Simulation summary

AM05 run on CHf3N3Zr in #156 finished: electronic DOS in a window of about ±0.2 eV centered on the Fermi energy = 0.252 states/eV per atom
MS2 run on BiPtTe in #31 finished: electronic DOS in a window of about ±0.2 eV centered on the Fermi energy = 0.522 states/eV per atom
optB88-vdW run on cobalt distannide in #225, (001) plane strained biaxially by -1% finished: electronic DOS in a window of about ±0.2 eV centered on the Fermi energy = 0.649 states/eV per atom, average vF = 5.011 10⁵ m/s, strain energy per atom = 1.745 meV per atom, half-trace of the in-plane stress tensor (compression negative) = -1.528 GPa
DFT-HSE06 run on NbPd2 in #71, 6 GPa finished: electronic DOS in a window of about ±0.2 eV centered on the Fermi energy = 0.472 states/eV per atom, average vF = 6.976 10⁵ m/s
MS1 run on V6NiPt in Pm-3, on the lattice of Ta6NiPt finished: electronic DOS in a window of about ±0.2 eV centered on the Fermi energy = 1.556 states/eV per atom
mBEEF run on CHfNNb in #187 finished: electronic DOS in a window of about ±0.2 eV centered on the Fermi energy = 0.154 states/eV per atom
DFT-r2SCAN run on AgAu2InPd in #156 finished: electronic DOS in a window of about ±0.2 eV centered on the Fermi energy = 0.331 states/eV per atom
DFT-HSE06 run on InNb5 in #123, (001)-plane biaxial strain: +3.6%, cell clamped out of plane finished: electronic DOS in a window of about ±0.2 eV centered on the Fermi energy = 0.679 states/eV per atom, strain energy per atom = 54.81 meV per atom, half-trace of the in-plane stress tensor (compression negative) = 12.05 GPa
DFT-r2SCAN run on GePb in #44 finished: electronic DOS in a window of about ±0.2 eV centered on the Fermi energy = 0.178 states/eV per atom
HISS run on Co2PdPt5 in #139, ε_[001] = +1.2%, uniaxial finished: electronic DOS in a window of about ±0.2 eV centered on the Fermi energy = 0.432 states/eV per atom, spin polarization ratio near the Fermi energy = -24.44 %, maximum local spin moment = 2.582 μB, σ (uniaxial, tension positive) = 1.954 GPa
HSE03 run on Fe2Ga3Mn in #65 finished: electronic DOS in a window of about ±0.2 eV centered on the Fermi energy = 0.360 states/eV per atom, spin polarization ratio near the Fermi energy = -45.10 %, maximum local spin moment = 4.051 μB
vdW-DF3-opt1 run on Ca3Al in P4/mmm, on the lattice of Ca3Mg (remark: doubtful) finished: electronic DOS in a window of about ±0.2 eV centered on the Fermi energy = 1.392 states/eV per atom
rev-vdW-DF2 run on AgBa2Cu in #160 finished: electronic DOS in a window of about ±0.2 eV centered on the Fermi energy = 0.655 states/eV per atom, average vF = 3.813 10⁵ m/s
DFT (LDA) run on L12 MnNi3 in #221 finished: electronic DOS in a window of about ±0.2 eV centered on the Fermi energy = 1.338 states/eV per atom, average vF = 2.103 10⁵ m/s, spin polarization ratio near the Fermi energy = 19.08 %, maximum local spin moment = 2.895 μB [experimental value: ordered moment = 3.18 μB (powder, for Mn, ordered, W = 0.905, neutron diffraction)]
vdW-DF3-opt2 run on NbPd2Sn in #225 finished: electronic DOS in a window of about ±0.2 eV centered on the Fermi energy = 0.706 states/eV per atom, average vF = 3.814 10⁵ m/s
DFT-r2SCAN run on half-Heusler MgPtSn finished: electronic DOS in a window of about ±0.2 eV centered on the Fermi energy = 0.411 states/eV per atom, average vF = 10.03 10⁵ m/s
r²SCAN+rVV10 run on L12 Fe3Pt, (110) plane strained biaxially by -2.4% finished: electronic DOS in a window of about ±0.2 eV centered on the Fermi energy = 0.734 states/eV per atom, average vF = 3.599 10⁵ m/s, spin polarization ratio near the Fermi energy = -68.57 %, maximum local spin moment = 3.073 μB, strain energy per atom = 0.450 meV per atom, half-trace of the in-plane stress tensor (compression negative) = -3.024 GPa [experimental value: unstrained Fe3Pt (ordered fcc, Pm-3m): ordered moment = 2.7 μB (for Fe)]
DFT-PBEsol run on As4Cd2PbSn in #121 finished: electronic DOS in a window of about ±0.2 eV centered on the Fermi energy = 0.134 states/eV per atom, polycrystalline shear modulus in the Voigt-Reuss-Hill approximation = 19.75 GPa, VRH Young's modulus = 52.58 GPa, elastic constant C11 = 69.23 GPa, elastic constant C12 = 42.87 GPa, elastic constant C13 = 43.70 GPa
WC+SOC run on CuPt2 in #139 finished: electronic DOS in a window of about ±0.2 eV centered on the Fermi energy = 1.002 states/eV per atom, average vF = 3.515 10⁵ m/s
MS-PBEl run on AlRh3 in #139, cell parameters taken from Ag3Al finished: electronic DOS in a window of about ±0.2 eV centered on the Fermi energy = 1.069 states/eV per atom, average vF = 1.969 10⁵ m/s
vdW-DF-C09 run on Mg2LuAg in F-43m, on the lattice of Mg2LaAg finished: electronic DOS in a window of about ±0.2 eV centered on the Fermi energy = 0.689 states/eV per atom, average vF = 5.200 10⁵ m/s
DFT-HSE06 run on BaLaP2Pd2 in #164, 6 GPa finished: electronic DOS in a window of about ±0.2 eV centered on the Fermi energy = 0.207 states/eV per atom
DFT (LDA) run on Ag2CaIn in #225 finished: electronic DOS in a window of about ±0.2 eV centered on the Fermi energy = 0.423 states/eV per atom, average vF = 8.096 10⁵ m/s
LAK run on dhcp palladium, +1.6% [11-20] uniaxial strain, lateral dimensions fixed finished: electronic DOS in a window of about ±0.2 eV centered on the Fermi energy = 2.352 states/eV per atom, average vF = 2.083 10⁵ m/s, strain energy per atom = 2.235 meV per atom, σ (uniaxial, tension positive) = 2.166 GPa
DFT-HSE06 run on As2Ni2Ta in #164, cell parameters taken from HfNi2As2 finished: electronic DOS in a window of about ±0.2 eV centered on the Fermi energy = 0.319 states/eV per atom
r²SCAN-L run on Au2LaZn2 in #139, ε_[001] = +0.5%, uniaxial finished: electronic DOS in a window of about ±0.2 eV centered on the Fermi energy = 0.589 states/eV per atom
DFT-PBEsol run on CaS2Y in #123 finished: electronic DOS in a window of about ±0.2 eV centered on the Fermi energy = 0.266 states/eV per atom, average vF = 8.396 10⁵ m/s, polycrystalline shear modulus in the Voigt-Reuss-Hill approximation = 53.93 GPa, VRH Young's modulus = 133.0 GPa, elastic constant C11 = 149.6 GPa, elastic constant C12 = 79.21 GPa
DFT-HSE06 run on CuLi2 in #123 finished: electronic DOS in a window of about ±0.2 eV centered on the Fermi energy = 0.280 states/eV per atom
DFT-r2SCAN run on Ag4NiSn in #12 finished: electronic DOS in a window of about ±0.2 eV centered on the Fermi energy = 0.368 states/eV per atom
SCAN run on Ti3Mo3Si4 in Amm2 finished: electronic DOS in a window of about ±0.2 eV centered on the Fermi energy = 0.664 states/eV per atom
vdW-DF-cx run on PdPtSi2 in #31 finished: electronic DOS in a window of about ±0.2 eV centered on the Fermi energy = 0.270 states/eV per atom
DFT-r2SCAN run on BiCu5 in #12 finished: electronic DOS in a window of about ±0.2 eV centered on the Fermi energy = 0.276 states/eV per atom